When zinc at an interstitial site in MgO [Fm-3m] is calculated with r2SCAN with HSE06 band edges (remark: further charges may be stable), the charge-state transition level (+/2+) referenced to the VBM is 5.37 eV, the charge-state transition level (+/2+) under the CBM is 1.17 eV, the charge-state transition level (0/+) referenced to the VBM is 5.62 eV and the donor ionization energy (0/+) is 0.92 eV.
We ran DFT-HSE06 on Pb on Zr's site in Pb3ZrTi2O9 [Cm] and found that its charge-state transition level (2-/0) referenced to the VBM is 1.80 eV and its charge-state transition level (2-/0) under the CBM is 1.58 eV.
We ran DFT-HSE06 on a fluorine substitutional on tellurium in ordered Mg0.125Cd0.875Te [F-43m] (site 16e at 0.12 0.12 0.12) and found that its charge-state transition level (-/+) referenced to the VBM is 1.46 eV and its charge-state transition level (-/+) under the CBM is 0.30 eV.
We ran DFT-r2SCAN on P on In's site next to Se on P's site in zinc-blende InP [F-43m] and found that its charge-state transition level (+/2+) referenced to the VBM is 0.05 eV.
When a copper vacancy defect in CuHg2AlS4 [I-4] is calculated with r2SCAN with HSE06 band edges, the acceptor ionization energy (-/0) is 0.05 eV and the charge-state transition level (-/0) under the CBM is 1.29 eV.
We ran r2SCAN with HSE06 band edges on the calcium self-interstitial in ordered Ba1.5Ca0.5Si [Ibam] (remark: further charges may be stable) and found that its charge-state transition level (+/2+) referenced to the VBM is 0.33 eV, its charge-state transition level (+/2+) under the CBM is 0.01 eV, its charge-state transition level (0/+) referenced to the VBM is 0.34 eV and its donor ionization energy (0/+) is 0.00 eV.
When O vacancy in CsTaB2O6 [Pmn21] (site 2a at 0 0.04 0.38) is calculated with r2SCAN with HSE06 band edges (remark: further charges may be stable), the charge-state transition level (+/2+) referenced to the VBM is 3.93 eV and the charge-state transition level (+/2+) under the CBM is 1.01 eV.
When a phosphorus antisite on the fluorine site in BaZnPF [P4/nmm] is calculated with DFT-HSE06 (remark: further charges may be stable), the acceptor ionization energy (-/0) is 0.97 eV and the charge-state transition level (-/0) under the CBM is 0.26 eV.
When a molybdenum vacancy defect in ordered W0.25Mo0.75S2 [P-6m2] (site 2h at 1/3 2/3 0.25) is calculated with r2SCAN+rVV10 with HSE06 band edges, the acceptor ionization energy (-/0) is 0.45 eV, the charge-state transition level (-/0) under the CBM is 0.95 eV, the charge-state transition level (2-/-) referenced to the VBM is 0.55 eV and the charge-state transition level (2-/-) under the CBM is 0.86 eV.
When a sulfur substitutional on oxygen in orthorhombic-I ZrO2 (site 8c at 0.13 0.71 0.37) is calculated with r2SCAN with HSE06 band edges (remark: further charges may be stable), the charge-state transition level (2+/4+) referenced to the VBM is 1.62 eV, the charge-state transition level (2+/4+) under the CBM is 3.76 eV, the charge-state transition level (0/2+) referenced to the VBM is 1.90 eV and the charge-state transition level (0/2+) under the CBM is 3.48 eV.
We ran DD-RSH-CAM on a potassium substitutional on barium in Ba5Si2N6 [P212121] (site 4a at 0.17 0.74 0.23) (remark: further charges may be stable) and found that its acceptor ionization energy (-/0) is 0.95 eV and its charge-state transition level (-/0) under the CBM is 1.88 eV.
When a fluorine substitutional on oxygen in Bi3B5O12 [Pnma] (site 4c at 0.34 0.25 0.15) is calculated with DFT-HSE06 (remark: further charges may be stable), the charge-state transition level (-/+) referenced to the VBM is 3.95 eV and the charge-state transition level (-/+) under the CBM is 0.75 eV.
We ran r2SCAN with HSE06 band edges on a magnesium substitutional on yttrium in Ba2Y(CO3)2F3 [Pbcn] (remark: further charges may be stable) and found that its acceptor ionization energy (-/0) is 2.12 eV and its charge-state transition level (-/0) under the CBM is 5.25 eV.
We ran DD-RSH-CAM on an oxygen vacancy defect in LuNbO4 [P2/c] (site 4g at 0.26 0.44 0.98) (remark: further charges may be stable) and found that its charge-state transition level (+/2+) referenced to the VBM is 4.23 eV, its charge-state transition level (+/2+) under the CBM is 1.79 eV, its charge-state transition level (0/+) referenced to the VBM is 4.43 eV and its donor ionization energy (0/+) is 1.59 eV.
We ran DFT-HSE06 on N on Te's site in BiSiTe3 [P-31m] and found that its acceptor ionization energy (-/0) is 0.02 eV and its charge-state transition level (-/0) under the CBM is 1.16 eV.
We ran DFT-HSE06 on hydrogen at an interstitial site in CsSb(PO4)2 [P-3] and found that its charge-state transition level (-/+) referenced to the VBM is 3.08 eV and its charge-state transition level (-/+) under the CBM is 2.16 eV.